Simulation summary

Q: What does r²SCAN give for strontium- and titanium-codoped wurtzite GaN, with 8.33% and 8.33% of cation sites occupied, respectively (stress-free, Ga40Sr4Ti4N48 SQS supercell, one configuration) (remark: not checked against measurements)?
A: The a-axis length is 3.261 Å and the unit-cell dimension along the c axis is 5.249 Å.

Task: estimate the r²SCAN result for B1-phase AlN with Si occupying 18.8% of the cation sites and 6.25% of the cation sites vacant for charge compensation (stress-free, Al36Si9N48 SQS supercell, one configuration) (remark: not checked against measurements).
Answer: a-axis length 4.010 Å

Q: What does r²SCAN give for layered hexagonal (held flat) Ga0.75Sc0.25N with Al on 8.33% of the cation sites (stress-free, one quasi-random Ga32Sc12Al4N48 cell)?
A: The a-axis length is 3.415 Å and the unit-cell dimension along the c axis is 4.558 Å.

Q: What does LDA give for layered hexagonal (held flat) GaN with B on 16.7% of the cation sites (clamped to the wurtzite phase's (0001) plane at +1% biaxial strain, one quasi-random Ga40B8N48 cell) (remark: not checked against measurements)?
A: The a-axis length is 3.079 Å and the unit-cell dimension along the c axis is 5.165 Å.

Task: estimate the LDA result for B3 (zinc blende) AlN substitutionally doped with 8.33 cation% Be and 8.33 anion% O (stress-free, Al44Be4N44O4 SQS supercell, one configuration) (remark: not checked against measurements).
Answer: a-axis length 4.311 Å

Q: What does GGA-PBEsol give for Sc-substituted GaN in the rocksalt structure (Sc cation-site fraction 41.7%) (stress-free, Ga28Sc20N48 SQS supercell, one configuration)?
A: The a-axis length is 4.337 Å.

Task: estimate the HSE06 result for wurtzite AlN with Sc on 37.5% of the cation sites (stress-free, one quasi-random Al30Sc18N48 cell).
Answer: a-axis length 3.282 Å and unit-cell dimension along the c axis 5.003 Å

Q: What does r²SCAN give for o-HfO2 (Pca2₁, polar) ((111) film, 0% epitaxial strain) (remark: not checked against measurements)?
A: The a-axis length is 5.247 Å, the lattice constant b is 5.030 Å and the unit-cell dimension along the c axis is 5.059 Å.

Q: What does GGA-PBEsol give for magnesium-doped Hf0.5Zr0.5O2 in the polar Pca2_1 phase, Mg on 3.12% of cation sites with compensating V_O on 1.56% of O sites ((001) growth plane, -3% biaxial strain, disorder represented by a single quasi-random Zr16Hf15MgO63 supercell) (remark: not checked against measurements)?
A: The a-axis length is 5.077 Å, the lattice constant b is 4.882 Å and the unit-cell dimension along the c axis is 5.175 Å.

Q: What does GGA-PBEsol give for polar orthorhombic (Pca21) HfO2 with La on 6.25% of the cation sites and Ta on 6.25% of the cation sites ((001) growth plane, 0% biaxial strain, disorder represented by a single quasi-random Hf28La2Ta2O64 supercell) (remark: not checked against measurements)?
A: The a-axis length is 5.251 Å, the lattice constant b is 5.057 Å and the unit-cell dimension along the c axis is 5.078 Å.

Q: What does LDA give for anatase TiO2 with 1 Sn for Ti in 8 formula units (stress-free, space group P-42m, the ideal anatase cell's axes a ≤ b) (remark: not checked against measurements)?
A: The unit-cell dimension a is 3.758 Å, the lattice parameter b is 3.758 Å, the length of lattice vector c is 9.667 Å and the V/f.u. is 34.13 Å^3.

Q: What does GGA-PBEsol give for strontium-doped HfO2 in the polar Pca2_1 phase, Sr on 6.25% of cation sites with compensating V_O on 3.12% of O sites (stress-free, Hf30Sr2O62 SQS supercell, one configuration) (remark: not checked against measurements)?
A: The a-axis length is 5.254 Å, the lattice constant b is 5.023 Å and the unit-cell dimension along the c axis is 5.093 Å.